## rutile TiO₂, oxygen vacancy, M_tot = 0 μ_B at q = +2, M_tot = 1 μ_B at q = +1
DD-r2SCAN results
remark: depends on the cell's size; such values missed their lab check
vertical photoionization energy (electron release from charge +1): 1.20 eV

## Hf₀.₅Zr₀.₅O₂:Mg (Pca2₁, 6.25% cation-site substitution, 3.12% of O sites vacant for charge balance), Hf₁₅Zr₁₅Mg₂O₆₂ SQS supercell, one configuration, matched to the polar phase's (001) plane at -2% biaxial strain, own lowest-energy orientation
r2SCAN+rVV10 results
volume per cation site: 33.22 Å³
mean in-plane stress (positive if tensile): -2.4 GPa

## Co interstitial in a-Sc₂O₃, defect charge +3, E_F at mid-gap, mean over cells (lowest-energy site in each)
PBEsol on r2SCAN geometries results
remark: not checked against measurements; a learned potential made the glass
solution energy (against bulk Co): 1.98 eV
solution energy (against a free Co atom): -3.84 eV

## gas-phase proton-transfer reaction SnCl₂F₂ + HF → SnClF₃ + HCl
CCSD(T)//ωB97X-D3(BJ) results
remark: the same calculation in ωB97M-V missed its lab check on activation energies; its basis overbinds saddles with such heavy atoms, so the barrier is probably too low
activation enthalpy at 298 K (from separated reactants, singlet path): 57.2 kJ/mol

## amorphous In-Zn oxide (In:Zn = 2:1), In atom (bonded to 6 O; 3.99 Å from the defect) at an O vacancy holding one H (charge -1; as H on metal; the missing O was bonded to 3 In and 1 Zn; nearest metals In at 1.8 Å, In at 2.3 Å, Zn at 2.7 Å, In at 3.7 Å and In at 3.8 Å)
LAK on r2SCAN geometries results
remark: such values missed their lab check, which had only other elements; a learned potential made the glass; it may ionize in a larger cell; metals trap two of the electrons, and in HSE06 such forms are almost never as stable as charge +1
quadrupole coupling C_Q of ¹¹⁵In: 193 MHz

## reaction (CH₃)₃CNH₂* → CH₃C(CH₂)(CH₃)NH₂* + H* on Ru(0001) precovered with 1.3 DMBD per nm², 1.59 nm² cell, dmbd: 2,3-dimethylbutadiene
RPBE//rev-vdW-DF2 results
activation barrier from the adsorbed reactant: 0.93 eV

## reaction Mo(acac)3(g) + 3 BH3(g) → Mo(s) + 3 BH2OC(CH3)(CHC(CH3)(O))(g) + 3/2 H2(g), acac: acetylacetonate
r2SCAN+rVV10//rev-vdW-DF2 results
remark: this method missed its lab check, putting depositions too far uphill
electronic reaction energy: -4.38 eV
reaction free energy with each gas at 1 bar (200 °C): -4.48 eV
reaction free energy with each gas at 1 bar (300 °C): -4.52 eV
reaction free energy with each gas at 1 bar (400 °C): -4.55 eV

## amorphous In-Ga-Zn-O (In:Ga:Zn = 4:1:1), O atom (bonded to 3 In and 1 Ga; to 4 In and 1 Ga without the defect; 2.55 Å from the defect) at an O vacancy holding two H (charge +2; as one H on metal and a hydroxyl; the missing O was bonded to 3 In; nearest metals In at 2.1 Å, In at 2.1 Å, In at 2.2 Å, In at 3.0 Å and In at 3.5 Å)
DFT (r2SCAN) results
remark: such values missed their lab check; a learned potential made the glass; the structure isn't a minimum in HSE06
quadrupole coupling C_Q of ¹⁷O: 2.88 MHz
field-gradient asymmetry η: 0.58